Simulation summary

According to RPBE//r²SCAN+rVV10, the reaction O-Co(iPr-amd)* + NH3 → O-Co(NH2)* + HiPr-amd (co-reactant's ligand exchange; following O-H* + Co(iPr-amd)2 → O-Co(iPr-amd)* + HiPr-amd; the grafted Co is bonded to one O and one OH of the surface; iPr-amd = N,N'-diisopropylacetamidinato) on α-cristobalite SiO2(101) with 4.9 single silanols per nm² (1.63 nm² cell) (remark: r2SCAN+rVV10 missed its lab check on barriers; a barrierless path may exist; the reference surface isn't in its lowest form; the reference surface relaxed to a lower form) has an activation energy from the adsorbed state of 0.65 eV, a transition state energy with respect to the isolated reactants of 0.13 eV, a ΔE‡_rev (adsorbed products) of 0.18 eV and an overall energy barrier including desorption (largest rise from any state to a later one) of 0.65 eV.
At the B3LYP-D4/C-PCM with no outer waters level, aqueous [Pb(C2H3O2)(OH)(H2O)] (roughly seesaw, singlet, ligand bound by 2 carboxyl O; ligand, in any protonation state: acetate) shows a minimum Pb–O_carboxyl bond distance of 2.448 Å, a max r(Pb–O) for bound carboxyl O of 2.672 Å, a length of the Pb–O(H) bond of 2.228 Å and a Pb–OH2 bond length of 2.626 Å.
According to r²SCAN ΔSCF on r²SCAN+rVV10 geometries, a surface O atom (bonded to Ti, and to Ti of the adsorbate; 0.1 Å below the adsorbate-free surface's top heavy atom; one of 2 alike) beside the adsorbed product of the step (O)2Ti(OiPr)2* + H2O → (O)2Ti(OH)(OiPr)* + iPrOH (earlier: Ti(OiPr)4 binds at O-H and loses OiPr as iPrOH, then the grafted group loses OiPr as iPrOH to another O-H) on (001)-oriented anatase TiO₂ after surface hydroxylation (4.7 × 10¹⁴ terminal OH groups/cm²) (at a coverage of 0.78/nm²) (remark: its lab check passed, but had no case like this; the real surface's full reconstruction is left out; the product may have lower forms) has a binding energy Eb of the oxygen 1s level with respect to the vacuum level of the surface without adsorbates (calibrated to one measured line) of 535.83 eV, an O 1s CLS relative to the substrate component of 0.18 eV, an initial-state contribution to the O 1s core-level shift relative to the substrate peak of -0.18 eV and a relaxation contribution to the O 1s chemical shift with respect to the substrate peak of 0.36 eV.
At the PBEsol ΔSCF on r²SCAN+rVV10 geometries level, a surface W atom (bonded to 10 W, and to O and S of the adsorbate; 0.1 Å above the adsorbate-free surface's top heavy atom) beside reacted SOCl2 (split into S (on W), O (on W) and 2 × Cl (on W)) on W(110) (clean surface) (at a coverage of 0.88/nm²) (remark: its lab check passed, but had no case like this; other products may be lower) shows a W 4f7/2 BE (vs. EF, one-point calibration to experiment) of 31.65 eV and a W 4f7/2 CLS relative to the substrate component of 0.26 eV.
According to LAK on r²SCAN geometries, an O atom (bonded to 2 In and 2 Zn at 1.93 to 2.25 Å) in amorphous In-Zn mixed oxide with a molar In-to-Zn ratio of 1:2 (sample 3, generated by quenching, no defect introduced) (remark: such values missed their lab check; a learned potential made the glass) has an oxygen-17 quadrupolar coupling C_Q of -1.51 MHz.
At the optB86b-vdW level, a heterobilayer of PtSSe over PtS₂, stacked AbC BaC, with atomic planes Se, Pt, S from the bottom up in the upper layer (stacking listed bottom to top, anions in uppercase, layers strained to a common in-plane lattice constant) (remark: not checked against measurements) shows a Δφ (electrostatic potential in vacuum, above minus below) of -600.5 mV, a frequency of the shearing vibration between rigid layers of 17.7 cm⁻¹ and an out-of-plane rigid-layer mode frequency of 28.1 cm⁻¹.
According to rev-vdW-DF2//r²SCAN+rVV10, the removal of one surface atom as InCl3(g) on initially bare In0.5Ga0.5As(110), after adsorbing 2.7 Cl per nm² (1.46 nm² cell) (remark: not checked against measurements; a rebuilt layer, which a real surface needn't reach; an upper bound; the alloy is an ordered stand-in) has a lowest-energy removal cost among the sites examined, any ligands taken off the surface of 2.70 eV.
At the DFT (r2SCAN) level, the vacancy–silicon complex (Va(O)–Si(Hf)) in monoclinic HfO₂ (at the O site with 3 Hf neighbors (average distance 2.08 Å), spin moment 0 μB in the 0 charge state and 1 μB in the -1 charge state) (remark: such energies were too low in their lab check) shows a vertical electron photoionization energy of the defect in charge state -1 of 1.99 eV.
According to ωB97M-V/SMD//B3LYP-D4 with no outer waters, the dication [Hf(C₁₀H₁₄N₂O₈)(H₂O)₂]²⁺ in water (square antiprismatic, singlet, ligand bound by 2 amine N and 4 carboxyl O, protonated at carboxyl O ×2; ligand, in any protonation state: ethylenediaminetetraacetate) has an energy of the highest occupied molecular orbital of -10.712 eV, an E_LUMO (possibly a diffuse state) of 0.429 eV, a continuum solvation energy of -924.9 kJ mol⁻¹ and an electric dipole moment μ (centre-of-mass origin) of 20.52 D.
At the LAK on r²SCAN geometries level, an In atom (bonded to 6 O; 2.65 Å from the defect) at interstitial H (charge -1; as a hydroxyl; nearest metals Zn at 2.3 Å, Ga at 2.5 Å, In at 2.7 Å, In at 3.0 Å and Ga at 3.1 Å) in amorphous indium gallium zinc oxide with an atomic ratio of In:Ga:Zn = 2:3:1 (remark: such values missed their lab check, which had only other elements; a learned potential made the glass; it may ionize in a larger cell; metals trap two of the electrons, and in HSE06 such forms are almost never as stable as charge +1; includes a lasting rearrangement of the glass) shows a ¹¹⁵In quadrupole coupling C_Q (eQV_zz/h) of 150 MHz.
According to r²SCAN-D4//ωB97X-D3(BJ), the gas-phase dissociative ionization e⁻ + CrO2(OH)(OiPr) → CrO2(OiPr) + OH⁺ + 2 e⁻ (remark: not checked against measurements; the double hybrid and the other functionals disagree) has a thermochemical threshold Eth(0 K) of 16.81 eV.
According to r²SCAN with half a core hole, an O atom (of a hydroxyl; neighbours Ga at 1.87 Å (which has 4 O), Ga at 2.06 Å (5 O); H at 0.972 Å; 0.97 Å from the defect) at interstitial H (charge +1; as a hydroxyl; nearest metals Ga at 2.4 Å, Ga at 2.5 Å, Ga at 2.6 Å, Ga at 2.8 Å and Ga at 3.1 Å) in amorphous In-Ga oxide (In:Ga = 1:5) (1 eV broadening, energy scale calibrated to ZnO's measured peak) (remark: not checked against measurements; a learned potential made the glass; includes a lasting rearrangement of the glass) has a height of the only peak in the O K-edge absorption cross-section of 1.36 Mb.